Computed values

SbTe in P-3m1, Co at the Sb position (site 1 of 3), 1 in 18 by rev-vdW-DF2 -> a-axis lattice constant 4.294 Å, length of lattice vector c 23.58 Å, avg. dopant–NN distance (6 neighbors) 2.657 Å, ΔV_atom/V_atom -2.481 %
C15 Co2Ta in Fd-3m, La at the Ta position, 1 in 8 by DFT-r2SCAN -> a-axis lattice constant 6.833 Å, avg. dopant–NN distance (16 neighbors) 2.954 Å, ΔV_atom/V_atom 3.543 %
TiNa2F6 in P-31m by MS0 -> formation energy per atom -3.27 eV per atom
IrRh2CoAl4 in R-3m, (11-20) surface, 10.4 Å film by r2SCAN+rVV10 -> work function φ 5.09 eV
Bi2HgSn2(100) in P-1, 8.8 Å film by DFT-HSE06 (remark: doubtful) -> mean density of states in a window of roughly ±0.2 eV centred on E_F 0.361 states/eV per atom
PdNi3Ti2Si2Ge2 in C2 by DFT-PBEsol -> V/N 13.7 Å³/atom
SnRhZrLi(110) in F-43m, 6.8 Å film by HISS+SOC -> calculated bandgap energy 0.21 eV
Ga8AgMg2 in P4/mmm, neutral Ga-on-Mg antisite, 33-atom cell by DFT-r2SCAN -> average outward relaxation of the first-neighbor shell around the defect -0.021 Å, maximum host-atom displacement 0.056 Å
V6RhPd in Pm-3 by DFT-PBEsol -> mean density of states in a window of roughly ±0.4 eV centred on E_F 1.157 states/eV per atom
HfTiNi2Si2 in R3m by DFT-r2SCAN -> directionally averaged hole effective mass (harmonic mean) 0.825 m0
SrIr2SnSb in P4/nmm, (100) surface, 4.4 Å film by DFT-r2SCAN -> γ_surf 0.87 J/m²
Ir7SbSi10 in Cm, close pair by DFT-HSE06 (remark: doubtful: the cells may differ in a second way, such as a distortion that only some of them made, so their differences needn't come from the stated change) -> mean density of states in a window of roughly ±0.4 eV centred on E_F 0.127 states/eV per atom
TiZr2GeO8 in Imm2 by DFT-PBEsol -> formation energy per atom -2.88 eV per atom
CoPSe in Pbca by DFT-HSE06 -> G_VRH 117.8 GPa, Young's modulus E in the Hill approximation 274.6 GPa, isotropic Poisson ratio (VRH) 0.166, polycrystalline longitudinal sound velocity 6.767 km/s, S-wave velocity of the polycrystalline material 4.283 km/s, Debye temperature (elastic) 574.5 K
hexagonal Ti5Si3, Cu at the Si position, 16.7% Cu by DFT-r2SCAN -> a-axis lattice constant 7.434 Å, length of lattice vector c 5.136 Å, avg. dopant–NN distance (11 neighbors) 2.717 Å, ΔV_atom/V_atom -0.020 %
ZrHf3Be8 in Fmmm by DFT-r2SCAN -> mean density of states in a window of roughly ±0.4 eV centred on E_F 0.542 states/eV per atom, ΔH_mix relative to Be2Hf (P6/mmm) and Be2Zr (P6/mmm) 0.875 meV per atom
NiYSi in I41md, neutral Y monovacancy, 30-atom cell, from the pure elements by DFT-r2SCAN -> energy of formation 4.81 eV
NiCoRhIr(11-20) in R3m, 5.3 Å film by DFT-r2SCAN -> calculated bandgap energy 0.00 eV
TiV2, (10-10) film, about 13 Å thick by DFT-r2SCAN -> work function φ 4.01 eV
Ru2Cr(10-10) in P63/mmc, 7.1 Å film by DFT-r2SCAN (remark: doubtful) -> mean density of states in a window of roughly ±0.2 eV centred on E_F 1.033 states/eV per atom, spin polarization P close to the Fermi level 6.20 %, maximum local spin moment 3.088 Bohr magnetons
PbHgMgGeAs4 in C2 by GAM -> V/N 29.7 Å³/atom
NiCo(001) in Pnma, 9.9 Å film by DFT-HSE06 (remark: doubtful: it includes the strain energy of another functional's geometry) -> γ_surf 1.70 J/m²
Al5InSb6 in Pm, neutral Sb monovacancy (site 5 of 6), 24-atom cell by DFT-PBEsol (remark: doubtful) -> net magnetic moment of the simulation cell (spin only) 0.216 Bohr magnetons, maximum local spin moment 0.027 Bohr magnetons
Al2AgV in P4/mmm, neutral Ag-on-vanadium antisite, 32-atom cell by r2SCAN+D3(BJ)-ATM -> mean density of states in a window of roughly ±0.4 eV centred on E_F 0.392 states/eV per atom